* La3GaTe6 in Cmc21: r²SCAN E_g (r2SCAN, no SOC) 1.20 eV